Computed values

According to harmonic transition-state theory on r²SCAN+rVV10//rev-vdW-DF2, the reaction MoHF4* + H* → MoF4* + H2* on Mo(110) (remark: the same calculation in rev-vdW-DF2 missed its lab check on barriers; only an estimate, as no saddle converged) has a log10 of the forward rate constant in s⁻¹ (200 °C, per site at unit coverages) of -7.0, a log10 of the forward rate constant in s⁻¹ (300 °C, per site at unit coverages) of -3.6, a log10 of the forward rate constant in s⁻¹ (400 °C, per site at unit coverages) of -1.2 and a log10 of the backward rate constant in s⁻¹ (300 °C, per site at unit coverages) of 0.2.

According to harmonic transition-state theory on RPBE//rev-vdW-DF2, the reaction cyclo[C(C(C)(CH3))CHCHC(CO)CHCH]* + O* → cyclo[C(C(C)(CH2))CHCHC(CO)CHCH]* + OH* on Ru(10-11) has a log10 of the forward rate constant in s⁻¹ (200 °C, per site at unit coverages) of -0.4, a log10 of the forward rate constant in s⁻¹ (300 °C, per site at unit coverages) of 1.9, a log10 of the forward rate constant in s⁻¹ (400 °C, per site at unit coverages) of 3.6 and a log10 of the backward rate constant in s⁻¹ (300 °C, per site at unit coverages) of 6.5.

According to harmonic transition-state theory on RPBE//rev-vdW-DF2, CH₃OH* → CH₃* + OH* on Si-terminated RhSi(011) (MnP type, lattice parameters b < a < c) (remark: a structure isn't fully relaxed) has a log10 of the forward rate constant in s⁻¹ (200 °C) of 2.2, a log10 of the forward rate constant in s⁻¹ (300 °C) of 4.1, a log10 of the forward rate constant in s⁻¹ (400 °C) of 5.5, a log10 of the backward rate constant in s⁻¹ (300 °C, per site at unit coverages) of -12.7 and a log10 of the reaction probability per collision from the gas (300 °C) of -9.8.

At the harmonic transition-state theory on optB88-vdW//rev-vdW-DF2 level, the surface reaction CH₂CH(CH)O* + O* ⟶ CHCH(CH)O* + OH* on the Ir(211) slab (remark: the same calculation in rev-vdW-DF2 missed its lab check on barriers) shows a log10 of the forward rate constant in s⁻¹ (200 °C, per site at unit coverages) of -3.1, a log10 of the forward rate constant in s⁻¹ (300 °C, per site at unit coverages) of -0.3, a log10 of the forward rate constant in s⁻¹ (400 °C, per site at unit coverages) of 1.7 and a log10 of the backward rate constant in s⁻¹ (300 °C, per site at unit coverages) of -1.3.

At the harmonic transition-state theory on RPBE//rev-vdW-DF2 level, the reaction cyclo[C(CH2CH3)(Si)CHCHCHCH]* → (EtCp)* + Si* on Si-terminated CoSi2(111) shows a log10 of the forward rate constant in s⁻¹ (200 °C) of 2.7, a log10 of the forward rate constant in s⁻¹ (300 °C) of 4.4, a log10 of the forward rate constant in s⁻¹ (400 °C) of 5.7 and a log10 of the backward rate constant in s⁻¹ (300 °C, per site at unit coverages) of 8.6.

At the harmonic transition-state theory on optB88-vdW//rev-vdW-DF2 level, HCOOH* dissociation to HCOO* + H* on CH₃C/Rh(111) with 4.0 CH₃C species/nm² (in-plane cell area 1.01 nm²) (remark: the same calculation in rev-vdW-DF2 missed its lab check on clean surfaces' barriers) shows a log10 of the forward rate constant in s⁻¹ (200 °C) of 11.9, a log10 of the forward rate constant in s⁻¹ (300 °C) of 12.1, a log10 of the forward rate constant in s⁻¹ (400 °C) of 12.3 and a log10 of the backward rate constant in s⁻¹ (300 °C, per site at unit coverages) of 6.4.

According to harmonic transition-state theory on RPBE//rev-vdW-DF2, the loss of one N atom from adsorbed N₂O to the Ni(111) surface, leaving NO* and N* (remark: the reactant is unbound in this method, so this means little) has a log10 of the forward rate constant in s⁻¹ (200 °C) of 10.5, a log10 of the forward rate constant in s⁻¹ (300 °C) of 11.0 and a log10 of the forward rate constant in s⁻¹ (400 °C) of 11.4.

At the harmonic transition-state theory on RPBE//rev-vdW-DF2 level, the reaction Al(CH3)(Cp)* → Al(Cp)* + CH3* on Al/Rh-terminated RhAl(110) shows a log10 of the forward rate constant in s⁻¹ (200 °C) of 5.6, a log10 of the forward rate constant in s⁻¹ (300 °C) of 7.0, a log10 of the forward rate constant in s⁻¹ (400 °C) of 8.1 and a log10 of the backward rate constant in s⁻¹ (300 °C, per site at unit coverages) of 4.3.

According to harmonic transition-state theory on RPBE//rev-vdW-DF2, the reaction cyclo[CCCHCHCH]* → CHCHCHCC* on Ni-terminated δ-Ni2Si(100) (axes b < a < c) has a log10 of the forward rate constant in s⁻¹ (200 °C) of -0.7, a log10 of the forward rate constant in s⁻¹ (300 °C) of 1.7, a log10 of the forward rate constant in s⁻¹ (400 °C) of 3.4 and a log10 of the backward rate constant in s⁻¹ (300 °C) of 9.1.

According to harmonic transition-state theory on r²SCAN+rVV10//rev-vdW-DF2, CH₃NH* dissociation to CH₂NH* + H* on the HfN(100) surface exposing both Hf and N (remark: the same calculation in rev-vdW-DF2 missed its lab check on barriers; the program warned about an electronic state) has a log10 of the forward rate constant in s⁻¹ (200 °C) of 4.7, a log10 of the forward rate constant in s⁻¹ (300 °C) of 6.2, a log10 of the forward rate constant in s⁻¹ (400 °C) of 7.2 and a log10 of the backward rate constant in s⁻¹ (300 °C, per site at unit coverages) of 3.6.

According to harmonic transition-state theory on optB88-vdW//rev-vdW-DF2, the reaction Al(Me-amd)* → Al* + Me-amd* on Al-terminated θ-CuAl2(001) precovered with 10.9 Al per nm² (1.46 nm² cell, Me-amd: N,N'-dimethylacetamidinate) (remark: the same calculation in rev-vdW-DF2 missed its lab check on clean surfaces' barriers; the surface itself rearranges; the saddle has no imaginary mode on a rigid slab) has a log10 of the forward rate constant in s⁻¹ (200 °C) of 6.9, a log10 of the forward rate constant in s⁻¹ (300 °C) of 8.0 and a log10 of the forward rate constant in s⁻¹ (400 °C) of 8.8.

At the harmonic transition-state theory on optB88-vdW//rev-vdW-DF2 level, the reaction Ti(N(CH3)2)* → Ti* + N(CH3)2* on Si/Ti-terminated C54-TiSi2(131) (axes a < b < c) (remark: the same calculation in rev-vdW-DF2 missed its lab check on barriers) shows a log10 of the forward rate constant in s⁻¹ (200 °C) of 1.0, a log10 of the forward rate constant in s⁻¹ (300 °C) of 3.0, a log10 of the forward rate constant in s⁻¹ (400 °C) of 4.5 and a log10 of the backward rate constant in s⁻¹ (300 °C, per site at unit coverages) of 7.7.